Computed values

Task: estimate the r2SCAN result for Be at the C position in tantalum hemicarbide (P-3m1).
Answer: net Bader charge of beryllium 0.39 e, magnetic moment on the Be atom 0 μB, relaxation volume ΔV_rel 4.1 Å^3 and nearest Be–Ta separation 2.26 angstrom

Q: What does r2SCAN give for Be at the B position complexed with Al at the B position in hexagonal boron nitride (at the measured lattice, charge -1, atom: Be with 3 N at 1.55 to 1.62 Å, part of the defect)?
A: The QTAIM atomic charge of Be in the ground state is 1.67 e.

Task: estimate the r2SCAN result for cleavage through a sheet of Be on Mo sites in the (100) plane of Mo (Im-3m) (2.52 Be per nm² or 1 per 4 primitive cells of the plane, neutral cell, cut between atomic planes 1.58 Å apart, with Be on the relaxed surface after cleaving) (remark: r2SCAN probably overstates the clean faces' magnetism).
Answer: net Bader charge of beryllium 0.69 e, nearest Be–Mo separation 2.473 angstrom and z(Be) − z(topmost host atom) -0.23 angstrom

Task: estimate the r2SCAN result for Be diffusion by exchange with a vacancy in dinickel silicide (Pnma) (at a Ni lattice site with a paired Ni vacancy, cell axes ordered b < a < c).
Answer: Bader charge on Be at the saddle point 1.57 e, magnetic moment of Be at the transition state 0 μB, saddle-point relaxation volume -2.0 Å^3, d_min(Be-Si) at the TS 2.26 angstrom and d_min(Be-Ni) at the TS 2.32 angstrom

Task: estimate the r2SCAN result for Be at the B position in zirconium diboride (P6/mmm).
Answer: net Bader charge of beryllium 1.25 e, magnetic moment on the Be atom 0 μB, relaxation volume ΔV_rel 3.7 Å^3 and nearest Be–B separation 1.90 angstrom

Q: What does r2SCAN give for Be substituting for Re at the I2 intrinsic stacking fault on (0001) in rhenium (P6_3/mmc)?
A: The Q_Bader(Be), site nearest the fault plane is 1.37 e, the nearest-neighbour distance of Be at the site closest to the fault plane is 2.707 angstrom, the net atomic charge of Be from Bader analysis, far from the fault is 1.34 e, the shortest bond length of Be in the bulk-like region away from the fault is 2.70 angstrom and the relaxation volume far from the fault is -3.8 Å^3.